a-InGaZnO (In:Ga:Zn = 3:2:1), In atom (bonded to 5 O; to 4 O without the defect; 2.45 Å from the defect) at interstitial H (charge +1; as a hydroxyl; nearest metals In at 2.4 Å, In at 2.6 Å, Ga at 3.0 Å, In at 3.1 Å and In at 3.3 Å)
functional: r2SCAN
remark: not checked against measurements; a learned potential made the glass; without the cell's charged background, about 0.2 eV higher per unit of positive charge; with the core hole its sign may differ
initial-state In 1s binding energy relative to the average for indium in the defect-free film: 0.47 eV
initial-state In 1s core-level shift (CLS) from the same atom's binding energy in the pristine structure: 0.04 eV

short-circuited MoSi2(110)/wurtzite Al0.86Sc0.14N(0001)/MoSi2(110) capacitor, 8 cation planes thick, ordered alloy with zigzag chains of the rarer cation, tetragonal MoSi2 strained to fit the film, abrupt single-domain model, planes counted from the interface that the polarization points away from
functional: r2SCAN+rVV10
remark: not checked against measurements; the electrode is strained by up to 7.5%; an electrode reconstructed
out-of-plane polar displacement of cations relative to anions in cation layer 7: 0.56 Å
out-of-plane polar displacement of cations relative to anions in cation layer 8: 0.60 Å

GaSb [F-43m], under a constant hydrostatic pressure of 4 GPa, in tension along [111], other stresses relaxed, stress and strain counted from the hydrostatic state
functional: RPBE
true stress at 15% tensile strain: 10.8 GPa
true stress at 17.5% tensile strain: 11.4 GPa
true stress at 20% tensile strain: 11.7 GPa
true stress at 22.5% tensile strain: 11.8 GPa
true stress at 25% tensile strain: 11.6 GPa
true stress at 27.5% tensile strain: 11.2 GPa

4H-SiC [P63mc], B on C's site next to Ga on Si's site, 4H polytype, charge -1, spin 1/2, on the hexagonal site of Si and the quasi-cubic site of C, about Cs symmetry, nucleus: C with 3 Si at 1.85 to 1.86 Å and 1 Ga at 1.98 Å, 3.28 Å from the atom with the most spin, mean of 2 alike
functional: HSE06
smallest-magnitude principal value of the ¹³C hyperfine tensor: 4.43 MHz
intermediate-magnitude principal value of the ¹³C hyperfine tensor: 4.56 MHz
largest-magnitude principal value of the ¹³C hyperfine tensor: 21.9 MHz
core-polarization correction to the ¹³C Fermi-contact hyperfine coupling: -6.15 MHz

a-InGaZnO (In:Ga:Zn = 1:4:1), Ga atom (bonded to 4 O; 3.76 Å from the defect) at an O vacancy holding one H (charge -1; as H on metal; the missing O was bonded to 3 Ga; nearest metals Ga at 1.5 Å, Ga at 2.1 Å, Ga at 2.4 Å, Ga at 3.7 Å and Ga at 3.8 Å)
functional: r2SCAN
remark: not checked against measurements; a learned potential made the glass; metals trap two of the electrons, and in HSE06 such forms are almost never as stable as charge +1; without the cell's charged background, about 0.2 eV higher per unit of positive charge; with the core hole its sign may differ
initial-state Ga 1s binding energy relative to the average for gallium in the defect-free film: -0.08 eV
initial-state Ga 1s core-level shift (CLS) from the same atom's binding energy in the pristine structure: 0.01 eV

a shorted capacitor of wurtzite Al0.67Sc0.33N (0001) on W(110) and under Al(111), 8 cation planes thick, ordered alloy with zigzag chains of the rarer cation, bcc W and fcc Al strained to fit the film, abrupt single-domain model
functional: PBEsol on r2SCAN+rVV10 geometries
remark: not checked against measurements; an electrode reconstructed
difference in average electron barrier height of the two interfaces (polarization up minus down): -0.23 eV
energy of the up-polarized state relative to the down-polarized state: 0.25 J m⁻²

clean Rh(100) surface after uptake of 10.5 Cl atoms/nm², surface unit cell of 1.15 nm²
functional: r2SCAN+rVV10
remark: its electronic state is in doubt; r2SCAN+rVV10's magnetism here may be an artefact; this method missed its lab check on level shifts
electron work function: 5.60 eV
work function shift with respect to the unmodified surface: 0.40 eV

clean hexagonal La2O3(0001), O atom (bonded to C, and to La of the surface; one of 3 alike) of intact adsorbed Mo(CO)6, coverage 0.83 × 10¹⁴ cm⁻²
functional: HSE06 ΔSCF on r2SCAN+rVV10 geometries
remark: its lab check passed, but had no case like this; a bond of the surface opens; a little less sure, as it converged slowly
binding energy Eb of the oxygen 1s level with respect to the vacuum level of the surface without adsorbates (calibrated to one measured line): 537.66 eV

non-crystalline Ga-Zn oxide of metal composition Ga:Zn = 1:5, O atom (bonded to 1 Ga and 3 Zn; 2.74 Å from the defect) at an O vacancy holding one H (charge +1; as H on metal; the missing O was bonded to 4 Zn; nearest metals Zn at 1.9 Å, Zn at 2.0 Å, Zn at 2.0 Å, Zn at 2.4 Å and Zn at 3.1 Å)
functional: r2SCAN
remark: not checked against measurements; a learned potential made the glass; without the cell's charged background, about 0.2 eV higher per unit of positive charge; with the core hole its sign may differ
initial-state O 1s binding energy relative to the average for oxygen in the defect-free film: 0.27 eV
initial-state O 1s core-level shift (CLS) from the same atom's binding energy in the pristine structure: 0.32 eV

a-InGaZnO (In:Ga:Zn = 2:1:3), In atom (neighbours O at 2.07, 2.12, 2.12 and 2.19 Å; H at 1.77 Å; nearest metal Zn at 2.86 Å; 1.77 Å from the defect) at interstitial H (charge -1; as H on metal; nearest metals In at 1.8 Å, Zn at 2.4 Å, Zn at 2.5 Å, In at 2.8 Å and Zn at 3.0 Å)
functional: r2SCAN ΔSCF
remark: not checked against measurements; a learned potential made the glass; usually not the lowest form at this charge; without the cell's charged background, about 0.2 eV higher per unit of positive charge
In 3d chemical shift in binding energy, referenced to the average of all In sites in the defect-free film: -0.31 eV

amorphous In-Zn oxide (In:Zn = 1:1), O atom (bonded to 2 In and 2 Zn; 3.59 Å from the defect) at an O vacancy (charge +2; the missing O was bonded to 2 In and 2 Zn; nearest metals Zn at 2.1 Å, Zn at 2.2 Å, In at 2.3 Å, In at 2.8 Å and In at 3.3 Å)
functional: LAK on r2SCAN geometries
remark: such values missed their lab check; a learned potential made the glass
electric quadrupole coupling constant C_Q of the O-17 nucleus: 3.35 MHz

α-cristobalite SiO2 (101) with silanol number αOH = 4.9 nm⁻² (single silanols), C atom (in C2H7NOSb; bonded to 3 H and N; C-N 1.47 Å) of the adsorbed product of the step O-Sb(NMe2)2* + H2O → O-Sb(NMe2)(OH)* + HNMe2 (earlier: Sb(NMe2)3 binds at O-H and loses NMe2 as HNMe2), coverage 0.61 × 10¹⁴ cm⁻²
functional: r2SCAN on r2SCAN+rVV10 geometries
remark: the product may have lower forms
C Bader charge (ground state): 0.34 e

orthorhombic TiSi [Pnma], titanium atoms randomly occupying silicon lattice sites, starting from ferromagnetic order, with defects on 12% of silicon positions, or 6.2 out of 100 sites in the crystal
functional: r2SCAN on PBEsol geometries
remark: some moments ended antiparallel, which may not be the lowest order; this functional tends to overestimate metals' moments; relaxed without spin
average local moment magnitude: 0.06 μ_B
maximum magnitude of the on-site magnetic moment: 0.78 μ_B

rutile TiO2, W substituting for Ti, N↑ − N↓ equivalent to 0 μB at q = +2 and 1 μB at q = +1
functional: HISS
remark: depends on the cell's size; the host also self-traps holes; such barriers missed their lab check, and real ones can be far lower
classical hole capture barrier at charge +1 from the configuration coordinate diagram: 1.27 eV

BH2 adsorbed on Mo(321) with a precoverage of 3.0 (CH3)3CN nm⁻², 1.67 nm² surface supercell
functional: optB88-vdW//rev-vdW-DF2
remark: the same calculation in rev-vdW-DF2 missed its lab check on clean surfaces; the layer rearranges into a lower form than its reference; the search may have missed a lower arrangement of the layer; the clean surface's cell may differ in width
ΔΔE_ads vs. clean surface (positive = weaker binding): -0.22 eV

a-InGaZnO (In:Ga:Zn = 1:3:6), O atom (bonded to 1 In, 1 Ga and 2 Zn; 3.93 Å from the defect) at interstitial H (charge -1; as a hydroxyl; nearest metals Zn at 2.5 Å, Zn at 2.6 Å, In at 2.7 Å, In at 2.8 Å and In at 3.1 Å)
functional: r2SCAN
remark: not checked against measurements; a learned potential made the glass; metals trap two of the electrons, and in HSE06 such forms are almost never as stable as charge +1; without the cell's charged background, about 0.2 eV higher per unit of positive charge; with the core hole its sign may differ
initial-state O 1s binding energy relative to the average for oxygen in the defect-free film: 0.39 eV
initial-state O 1s core-level shift (CLS) from the same atom's binding energy in the pristine structure: 0.23 eV